* Hg3SbF6 (P-3m1): r2SCAN+rVV10, for the best-conducting or the mean polarisation threshold energy for interband transitions to give ε″ = 1 (most conductive or averaged polarisation) 1.40 eV, first plasmon energy E_p (best-conducting or mean polarisation) 1.27 eV
* MgScS₂ (R3̄m, #166): r2SCAN meta-GGA net magnetization 0.00 Bohr magnetons per atom
* Na₂InSn (Pmmm, #47): DFT (PBEsol) formation energy per atom -0.14 eV per atom
* NdIr₂PtB₂ (Cmmm, #65): r2SCAN+rVV10 signed spin polarisation of the current (majority +, minority −) 0.0 %, rms group velocity of electrons at the Fermi energy 6.96 10⁵ m/s, smallest principal plasma frequency 3.32 eV, ρλ product 14.2 10⁻¹⁶ Ω m², resistivity–mean free path product along the most favorable axis 7.7 10⁻¹⁶ Ω m², ρλ along the worst axis 29.6 10⁻¹⁶ Ω m²
* ordered ZrSe₁.₅S₁.₅ (Pm, #6): r2SCAN+rVV10 (remark: without LO-TO splitting) top zone-centre optical mode 528 1/cm
* ScIrGe (Pnma, #62): r2SCAN meta-GGA signed spin polarisation of the current (majority +, minority −) 0.0 %, smallest principal plasma frequency 1.45 eV, largest plasma energy ħω_p along any direction 2.06 eV, ρλ product 46.5 10⁻¹⁶ Ω m², resistivity–mean free path product along the most favorable axis 40.1 10⁻¹⁶ Ω m², ρλ along the worst axis 62.8 10⁻¹⁶ Ω m²
* ordered Hf₀.₂Zr₀.₈C (I4/m, #87): r2SCAN meta-GGA average volume per atom 13.0 Å³ per atom
* BaRu₂Sb₂ (I4/mmm, #139): r2SCAN+rVV10 net magnetization 0.00 Bohr magnetons per atom
* SrGa₂HBr₅ (P2₁2₁2₁, #19): r2SCAN meta-GGA net magnetization 0.00 Bohr magnetons per atom
* Sc₃CBi (Pm3̄m, #221): r2SCAN meta-GGA net magnetization 0.00 Bohr magnetons per atom
* Li₅AsO₅ (C2/m, #12): r2SCAN meta-GGA average volume per atom 8.6 Å³ per atom
* K₂TaNbO₆ (Pm, #6): r2SCAN meta-GGA net magnetization 0.00 Bohr magnetons per atom
* SrNiN (P4₂/mmc, #131): anisotropic Eliashberg theory in PBEsol anisotropic Eliashberg T_c 0.0 K
* Y₂O₂(CN₂) (P3̄m1, #164): r2SCAN meta-GGA formation energy per atom -2.40 eV per atom
* YRu₂Si₂ (I4/mmm, #139): r2SCAN, from the optical spectrum free-carrier plasma energy 4.67 eV
* CaSn₂Ge₃Te₆ (Pm, #6): HSE06 hybrid DFT calculated E_g^dir 1.16 eV
* KLi₃P (P3̄m1, #164): r2SCAN meta-GGA formation energy per atom -0.53 eV per atom
* ZrHg2 (I4/mmm): r2SCAN+rVV10 formation energy per atom -0.20 eV per atom
* Na₂CdZnF₆ (R3, #146): DFT-LDA net magnetization 0.00 Bohr magnetons per atom
* PbCeThO₆ (Imm2, #44): r2SCAN+rVV10 average volume per atom 13.6 Å³ per atom
* β-TeI: r2SCAN+rVV10 (remark: without LO-TO splitting) top zone-centre optical mode 168 1/cm
* Ba3(BO3)(PO4) (P63mc): r2SCAN meta-GGA ion-clamped dielectric constant (r²SCAN) 2.99
* TiMo (P4/nmm, #129): r2SCAN meta-GGA maximum local magnetic moment 0.56 μ_B, magnetic polarization J 0.27 T, absolute DOS spin polarization at E_F 26 %, ferromagnetic stabilization energy relative to the lowest competing magnetic order 12 meV per magnetic atom
* RbAlO₂ (Fd3̄m, #227): r2SCAN meta-GGA ε_∞ 2.66, lowest zone-center optical phonon frequency -132 1/cm, ω_max(Γ) with LO–TO splitting 995 1/cm